When CoNa2GeO4 in Pmn2_1 (spins ferromagnetic) is calculated with GGA-PBEsol, the formation energy is -1.46 eV per atom.
When a two-dimensional crystal of Mo3Se5S is calculated with DFT-LDA (remark: doubtful: it includes the strain energy of another functional's geometry), the formation energy is -0.73 eV per atom.
We ran PET-OMat-S (machine-learned potential) on NbScLa2 in Pmm2 and found that its formation energy is 0.39 eV per atom.
When TiSi2O6 in C222 is calculated with RPBE, the formation energy is -2.64 eV per atom.
When Y2ScAlO6 in P4/mmm is calculated with r²SCAN, the formation energy is -3.41 eV per atom.
We ran GGA-PBE on SnTa2S6 in C2/m (remark: doubtful: it includes the strain energy of another functional's geometry) and found that its formation energy is -0.78 eV per atom.
We ran WC on chalcopyrite AlCuSe2 (remark: doubtful: it includes the strain energy of another functional's geometry) and found that its formation energy is -0.60 eV per atom.
When Zn2Cl3Br in P3m1 is calculated with PBE+D3(BJ), the formation energy is -1.13 eV per atom.